{"formula": "S1 Te5 Zn6", "sg": "No. 6", "case": "Hg_{Zn} (site 5 of 6), sublattice concentration 1/12", "xc": "mTASK", "calculated widest gap in the density of states around EF [eV]": 1.894, "calculated energy gap between occupied and unoccupied states [eV]": 1.894}
{"formula": "HfNiGe", "sg": "P63mc", "case": "(10-10) surface, 3.5 Å film", "xc": "BEEF-vdW", "vacuum work function [eV]": 4.8}
{"formula": "Ge1 La5 Se4", "sg": "No. 87", "xc": "OFR2", "density of electronic states g(E) within roughly 0.4 eV on either side of the Fermi level [states/eV per atom]": 0.505}
{"formula": "Hf1 In3 Pd4", "sg": "No. 139", "xc": "DFT (r2SCAN)", "enthalpy of formation [eV/atom]": -0.7}
{"formula": "TaPd", "sg": "P4/nmm", "case": "Al substituting for Ta, 1 in 16", "xc": "MACE-MPA-0 (machine-learned potential)", "substitution energy E_sub [eV]": -0.4}
{"formula": "Ca1 Ge2 Pt1 Zn1", "sg": "No. 119", "case": "Ti_{Ca}, sublattice concentration 1/5", "xc": "r2SCAN+SOC", "remark": "doubtful: it includes the strain energy of another functional's geometry", "substitution energy E_sub [eV]": 2.2}
{"formula": "S1 Se1 Sn2", "sg": "No. 160", "case": "neutral S_{Sn} (next to 3 S), 28-atom supercell, referenced to the pure elements", "xc": "DFT-LDA", "remark": "doubtful: it includes the strain energy of another functional's geometry", "ΔEf [eV]": 1.0}
{"formula": "PtAg", "sg": "Pmmn", "case": "(010) surface, 9.4 Å film", "xc": "rMS-RPBEl", "remark": "doubtful: the cells may differ in a second way, such as a distortion that only some of them made, so their differences needn't come from the stated change", "density of electronic states g(E) within roughly 0.2 eV on either side of the Fermi level [states/eV per atom]": 0.600}
{"formula": "AuGaBrI3", "sg": "P1", "case": "sheet, 1 layer", "xc": "HSEsol", "remark": "doubtful", "IP [eV]": 7.0}
{"formula": "C4 Hf1 Nb1 Ta2", "sg": "No. 160", "xc": "PET-OMAD-S (machine-learned potential)", "volume per atom [Å^3/atom]": 11}
{"formula": "Ir1 Sn1", "sg": "No. 164", "case": "Si_{Sn}, sublattice concentration 1/18", "xc": "PET-OMAD-S (machine-learned potential)", "substitution energy E_sub [eV]": -0.8}
{"formula": "Co3 Fe1 Sc4", "sg": "No. 139", "case": "(100)-oriented surface, t_film = 6.5 Å", "xc": "DFT (r2SCAN)", "magnetic moment [Bohr magnetons per atom]": 0.4}